Computed values

1. ScSbS3 in P21/m: r2SCAN+D3(BJ) bulk modulus B0 37 GPa
2. coesite (SiO2) in C2/c, rhenium at the silicon position (site 2 of 2), 1 out of 8: DFT-HSE06 a-axis lattice constant 7.406 Å, unit cell dimension b 12.35 Å, c-axis length 7.367 Å, average distance from the impurity site to the 4 nearest atoms 1.874 Å, per-atom volume change ΔV/V0 3.814 %
3. Zr2TiSe3Te3 in Cm: HSE06+D3(BJ) theoretical band gap 0.00 eV
4. NiCu3Al6(11-20) in P3m1, thickness t = 8.2 Å: DFT-PBEsol E_vac − EF 4.71 eV